## amorphous Al$_2$O$_3$ with 7.2 OH/nm², reaction O-[C5H10F3Si]* + MoCl5 → O-MoCl4* + [C5H10F3Si]Cl at a full inhibitor layer of (dimethylamino)dimethyl(3,3,3-trifluoropropyl)silane (bound by SiMe2(C2H4CF3)(NMe2) + H* → SiC5H10F3* + C2H7N; 1.8 per nm²), 1.11 nm² cell
HSE06-D3(BJ)//r2SCAN+rVV10 results
remark: not checked against measurements; a higher saddle may lie on the way; an unconfirmed saddle; one patch of a glass that a learned potential made; other bonds change too; the slab has a lower form
E$_{TS}$ relative to the separated reactants: 0.34 eV
energy barrier with respect to the adsorbed state: 1.23 eV

## bare Cu(110), reaction Ru(EtCp)2 → C14H17Ru* + H* (by C-H scission; Ru(EtCp)2 = bis(ethylcyclopentadienyl)ruthenium) at a full inhibitor layer of (dimethylamino)trimethylsilane (bound by SiMe3(NMe2) → SiC5H14N* + ½ H2; 1.9 per nm²), less one molecule per cell,, 1.08 nm² cell
optB88-vdW//r2SCAN+rVV10 results
remark: not checked against measurements
E$_{TS}$ relative to the separated reactants: -0.10 eV
energy barrier with respect to the adsorbed state: 1.26 eV
E$_{TS}$(inhibited) − E$_{TS}$(uninhibited), each at its best site: -0.02 eV
ΔE$_{rxn}$ (separated reactants → adsorbed products): -1.10 eV

## bare W(110), reaction Si(OH)(OtBu)3 → Si(OtBu)3* + OH* (Si(OH)(OtBu)3 = tris(tert-butoxy)(hydroxy)silane) at a full inhibitor layer of butanethiol (bound by BuSH → C4H9S* + ½ H2; 6.1 per nm²), less one molecule per cell,, 1.48 nm² cell
r2SCAN+rVV10 results
remark: not checked against measurements; a surface atom is drawn up, over an unknown barrier; from a constrained structure, not a true saddle; its electronic state is in doubt; the reference layer relaxed to a lower form
E$_{TS}$ relative to the separated reactants: 6.70 eV
energy barrier with respect to the adsorbed state: 7.44 eV
E$_{TS}$(inhibited) − E$_{TS}$(uninhibited), each at its best site: 8.66 eV

## disordered RuO$_2$ layer on Ru(0001), with 3.8 OH per nm² (a model of ruthenium's native oxide), reaction Ru(tmm)(CO)3 → Ru(tmm)(CO)2* + CO (Ru(tmm)(CO)3 = tricarbonyl(trimethylenemethane)ruthenium) at a full inhibitor layer of 3-hexyne (bound by hexyne → C6H10*; 0.6 per nm²), 1.57 nm² cell
rev-vdW-DF2//r2SCAN+rVV10 results
remark: not checked against measurements; a spectator ligand has slipped on or left its metal; from a constrained structure, not a true saddle; its electronic state is in doubt; one patch of a glass that a learned potential made; the true top may be higher
E$_{TS}$ relative to the separated reactants: 0.78 eV
E$_{TS}$(inhibited) − E$_{TS}$(uninhibited), each at its best site: 0.19 eV

## clean TiN(100), reaction RuO4 → RuO3* + O* at a full inhibitor layer of 2,2,6,6-tetramethyl-3,5-heptanedione (enol) (bound by Hthd → C11H19O2* + ½ H2; 1.7 per nm²), less one molecule per cell,, 1.78 nm² cell
r2SCAN+rVV10 results
remark: not checked against measurements; from a constrained structure, not a true saddle; its electronic state is in doubt; other bonds change too
E$_{TS}$ relative to the separated reactants: -7.54 eV
E$_{TS}$(inhibited) − E$_{TS}$(uninhibited), each at its best site: -0.55 eV

## amorphous SiO$_2$ with 4.1 OH/nm², reaction [C6H5O]* + MoO2Cl2 → Cl* + [C6H5O]MoO2Cl at a full inhibitor layer of phenol (bound by phenol + OH* → C6H5O* + H2O; 4.1 per nm²), less one molecule per cell,, 1.45 nm² cell
ωB97M-V//r2SCAN+rVV10 results
remark: not checked against measurements; one patch of a glass that a learned potential made; the slab has a lower form
E$_{TS}$ relative to the separated reactants: 1.22 eV
energy barrier with respect to the adsorbed state: 1.82 eV
ΔE$_{rxn}$ (separated reactants → adsorbed products): 0.28 eV
reaction energy from the separated reactants to the separated products: 0.92 eV

## a-Ta$_2$O$_5$ (4.7 OH/nm²) bearing O-Mo(PhEt)(PhEt·H)* formed by O-H* + Mo(PhEt)2 → O-Mo(PhEt)(PhEt·H)*, reaction Mo(PhEt)(PhEt·H)* + H2 → MoH(PhEt)* + PhEt·H2, 1.27 nm² cell
HSE06-D3(BJ)//r2SCAN+rVV10 results
remark: not checked against measurements; a lower path may exist; a structure isn't fully relaxed; its electronic state is in doubt; one patch of a glass that a learned potential made; the precursor's own reaction is doubtful; the reference surface isn't in its lowest form; the saddle may be that of another motion; the slab has a lower form; the surface rearranged as it relaxed
E$_{TS}$ relative to the separated reactants: 0.96 eV

## a-Si$_3$N$_4$ with 4.3 NH$_2$/nm² and 4.3 NH/nm², reaction N-[C6H12BO2]* + HfCl4 → N-HfCl3* + [C6H12BO2]Cl at a full inhibitor layer of pinacolborane (bound by HBpin + H* → BC6H12O2* + H2; 1.7 per nm²), less one molecule per cell,, 1.16 nm² cell
r2SCAN+rVV10 results
remark: not checked against measurements; its edge-sharing tetrahedra may be unusually reactive; one patch of a glass that a learned potential made; the slab has a lower form
E$_{TS}$ relative to the separated reactants: 0.31 eV
energy barrier with respect to the adsorbed state: 2.36 eV
ΔE$_{rxn}$ (separated reactants → adsorbed products): -0.46 eV
reaction energy from the separated reactants to the separated products: 0.25 eV

## a-HfO$_2$ surface covered with fluorine at 6.7 atoms/nm², reaction [C4H9S]* + Ru(tmm)(CO)3 → [C4H9S]Ru(tmm)(CO)2* + CO (Ru(tmm)(CO)3 = tricarbonyl(trimethylenemethane)ruthenium) at a full inhibitor layer of butanethiol (bound by BuSH + F* → C4H9S* + HF; 4.2 per nm²), less one molecule per cell,, 1.19 nm² cell
rev-vdW-DF2//r2SCAN+rVV10 results
remark: not checked against measurements; an unconfirmed saddle; one patch of a glass that a learned potential made; the slab has a lower form
E$_{TS}$ relative to the separated reactants: 1.31 eV
energy barrier with respect to the adsorbed state: 1.95 eV

## bare Mo(110), reaction [C3H4F3S]* + MoO2Cl2 → Cl* + [C3H4F3S]MoO2Cl* at a full inhibitor layer of CF3C2H4SH (bound by CF3C2H4SH → C3H4SF3* + ½ H2; 5.9 per nm²), less one molecule per cell,, 1.54 nm² cell
rev-vdW-DF2//r2SCAN+rVV10 results
remark: not checked against measurements; from a constrained structure, not a true saddle; the reference layer relaxed to a lower form; the top may be a constrained point on the way into the layer
E$_{TS}$ relative to the separated reactants: 0.92 eV

## (2×2) oxygen-covered Ru(0001) surface (¼ ML in threefold hcp sites), reaction Ru(tmm)(CO)3 → C7H5O3Ru* + H* (by C-H scission, on the surface's metal atoms; Ru(tmm)(CO)3 = tricarbonyl(trimethylenemethane)ruthenium) at a full inhibitor layer of aniline (bound by aniline → C6H6N* + ½ H2; 4.0 per nm²), 1.76 nm² cell
optB88-vdW//r2SCAN+rVV10 results
remark: not checked against measurements; an unconfirmed saddle; includes a rearrangement of the surface; the inhibitors move aside, over an unknown barrier
E$_{TS}$ relative to the separated reactants: 1.46 eV
energy barrier with respect to the adsorbed state: 2.09 eV
E$_{TS}$(inhibited) − E$_{TS}$(uninhibited), each at its best site: 2.82 eV

## bare Rh(111), reaction MoO2Cl2 → MoOCl2* + O* at a full inhibitor layer of aniline (bound by aniline → C6H6N* + ½ H2; 3.0 per nm²), 0.99 nm² cell
r2SCAN+rVV10 results
remark: not checked against measurements; an unconfirmed saddle; r2SCAN+rVV10's magnetism here may be an artefact
E$_{TS}$ relative to the separated reactants: 0.34 eV
energy barrier with respect to the adsorbed state: 1.43 eV
E$_{TS}$(inhibited) − E$_{TS}$(uninhibited), each at its best site: 1.97 eV

## OH-terminated wurtzite ZnO(0001) with a bridging hydroxyl density of 5.6 nm⁻², reaction Ru(tmm)(CO)3 → RuC7H6O3* (in which the surface's O-H bond parts; Ru(tmm)(CO)3 = tricarbonyl(trimethylenemethane)ruthenium) at a full inhibitor layer of (dimethylamino)trimethylsilane (bound by SiMe3(NMe2) + H* → SiC3H9* + C2H7N; 2.8 per nm²), less one molecule per cell,, 1.44 nm² cell
ωB97M-V//r2SCAN+rVV10 results
remark: not checked against measurements; the polar slab has an unscreened field
E$_{TS}$ relative to the separated reactants: 0.08 eV
energy barrier with respect to the adsorbed state: 0.99 eV

## bare NiAl(110), reaction Ru(tmm)(CO)3 → Ru(CO)3* + tmm* (Ru(tmm)(CO)3 = tricarbonyl(trimethylenemethane)ruthenium), 0.92 nm² cell
optB88-vdW//r2SCAN+rVV10 results
remark: r2SCAN+rVV10 missed its lab check on barriers; a higher saddle may lie on the way; the saddle covers only part of the step; the saddle may be that of another motion
E$_{TS}$ relative to the separated reactants: -0.71 eV

## wurtzite CoO(0001) with 5.7 bridging OH per nm² (a model of native cobalt oxide), reaction Ru(acac)2(CO)2 → Ru(acac)(CO)2* + acac* (Ru(acac)2(CO)2 = bis(acetylacetonato)dicarbonylruthenium), 1.40 nm² cell
r2SCAN+rVV10 results
remark: this method missed its lab check on barriers; a lower path may exist
E$_{TS}$ relative to the separated reactants: 0.06 eV

## uncovered cubic TaN(100) in a distorted form, reaction MoCl5 → MoCl4* + Cl* at a full inhibitor layer of bis(dimethylamino)dimethylsilane (bound by SiMe2(NMe2)2 → SiC4H12N* + C2H6N*; 1.3 per nm²), 1.54 nm² cell
rev-vdW-DF2//r2SCAN+rVV10 results
remark: not checked against measurements; its electronic state is in doubt; the ideal slab's distortion is peculiar to this cell
E$_{TS}$ relative to the separated reactants: -4.01 eV
energy barrier with respect to the adsorbed state: 1.30 eV
E$_{TS}$(inhibited) − E$_{TS}$(uninhibited), each at its best site: 2.58 eV
ΔE$_{rxn}$ (separated reactants → adsorbed products): -4.65 eV